Compound & Symmetry & Case & Functional & Result \\
\hline
Ti$_{2}$Mn$_{4}$Al$_{3}$ & P$\bar{3}$m1 & treated as non-magnetic & r2SCAN meta-GGA & mean atomic volume 12.8 Å^3/atom \\
FeCo$_{5}$Ga$_{4}$ & R$\bar{3}$m & - & r2SCAN meta-GGA & enthalpy of formation -0.20 eV per atom \\
La$_{7}$Mo$_{7}$O$_{30}$ & R$\bar{3}$ & - & r2SCAN+U & enthalpy of formation -2.84 eV per atom \\
CaBeAsF & P4/nmm & - & r2SCAN meta-GGA & D$_{calc}$ 3.83 g cm⁻³; energy relative to competing phases -14 meV atom⁻¹; E$_{coh}$ 4.48 eV per atom \\